Computed values

| Compound | Theory | Remark | Nearest Zr neighbor distance in the transition-state geometry of the most favorable hop [Å] | hTS of the easiest hop (zero at the clean surface's outermost atom) [Å] | Bader charge at the saddle point for the most favorable hop [e] | Absolute Hirshfeld spin moment of the adatom at the saddle point of the easiest hop [μ_B] |
|---|---|---|---|---|---|---|
| single ruthenium adatom on Cu(111) whose surface layer is a quarter Zr | r2SCAN+rVV10 | the added element's arrangement is assumed | 2.14 | 1.39 | -0.66 | 0.00 |
| Rh adatom on bare ZrN(100) | r2SCAN+rVV10 | the program warned about an electronic state | 2.49 | 1.92 | -0.76 | 0.56 |